compound	space group	theory	remark	result
LiLu2O3H	No. 71	r²SCAN	-	hole effective mass (harmonic mean over directions) 0.803 m_e; polycrystalline shear modulus in the Voigt-Reuss-Hill approximation 115.2 GPa; modulus of elasticity (Hill average) 281.1 GPa; Poisson's ratio (Hill) 0.220; vL (polycrystal) 5.695 km s⁻¹
NaGaSiO4	No. 82	revTPSS	doubtful	hole effective mass (harmonic mean over directions) 2.980 m_e
Mg2Al3InO8	No. 8	LDA	doubtful	hole effective mass (harmonic mean over directions) 1.810 m_e
Sr2TiO4	No. 55	r2SCAN+rVV10	-	hole effective mass (harmonic mean over directions) 1.218 m_e
Ca2Ge2TeSe3	Pm	rev-vdW-DF2	-	hole effective mass (harmonic mean over directions) 0.459 m_e; alloy formation enthalpy from the R-3m parent compounds CaGeTe2 and CaGeSe2 16.61 meV per atom
ScFBrI	R3m	vdW-DF-C09	doubtful	hole effective mass (harmonic mean over directions) 0.562 m_e
ZnCd3Te3Se	No. 160	r2SCAN+D3(BJ)	-	hole effective mass (harmonic mean over directions) 0.248 m_e
Cs2GeF2Cl4	No. 139	GGA-PBEsol	doubtful	hole effective mass (harmonic mean over directions) 1.522 m_e
MgPb4SSe4	R3m	GGA-PBEsol	-	hole effective mass (harmonic mean over directions) 0.704 m_e
KNaYScSe4	No. 10	SOGGA	-	hole effective mass (harmonic mean over directions) 0.383 m_e
scheelite LuNbO4	I41/a	LDA	-	hole effective mass (harmonic mean over directions) 2.004 m_e
ZrW2O8	No. 164	rVV10	doubtful: two programs disagree under rVV10	hole effective mass (harmonic mean over directions) 2.924 m_e; second-order elastic constant C44 -7.62 GPa
Mg2SiGeAs4	No. 82	AM05	-	hole effective mass (harmonic mean over directions) 0.191 m_e
Y2SeS2	No. 12	r2SCAN+D3(BJ)	-	hole effective mass (harmonic mean over directions) 0.579 m_e
BeZnSn2As4	No. 82	HSE12	-	hole effective mass (harmonic mean over directions) 0.163 m_e
TaNb2Se6H3	Cm	rVV10	-	hole effective mass (harmonic mean over directions) 1.627 m_e; polycrystalline shear modulus in the Voigt-Reuss-Hill approximation 30.64 GPa; modulus of elasticity (Hill average) 77.02 GPa; highest Γ-point phonon frequency of the simulation cell 1216 cm⁻¹; alloy formation enthalpy from the R3m parent compounds TaSe2H and NbSe2H -0.712 meV per atom; Poisson's ratio (Hill) 0.257